First-principles data

Zn2GaAl3 in Pmmm, at 3 GPa by DFT (PBE) => average DOS within approximately ±0.2 eV of the Fermi level 0.372 states/eV per atom
NaSb in P63/mmc, started as wurtzite by DFT-LDA => average DOS within approximately ±0.2 eV of the Fermi level 0.706 states/eV per atom